DFT results

| Formula | Symmetry | System | Method | Remark | Density of states within about 0.4 eV of the Fermi level [states/eV per atom] |
|---|---|---|---|---|---|
| cubic Co7Zr4Ge6 | Im-3m | Sb substitutional on Ge, on 1 of 12 sublattice sites | PBEsol | - | 0.602 |
| orthorhombic Rh2SrB2 | Fddd | Ta substitutional on Sr, on 1 of 8 sublattice sites | v2-sregTM | - | 0.363 |
| VFe2S4 | Cm | - | TM | doubtful: a missing or small moment may come from starting with too little spin, or none | 0.602 |
| Ta2NbV3N6 | P-6 | neutral V vacancy (3-fold site), 36-atom cell | PBEsol | - | 0.280 |